{"compound": "TiO2", "space_group": "P3121", "system": "-0.5% uniaxial strain along [11-20]", "method": "PBE", "electron effective mass [m_e]": 1.19, "experiment": "unstrained TiO2 (anatase, I41/amd): electron mass = 1 m_e (approximate)"}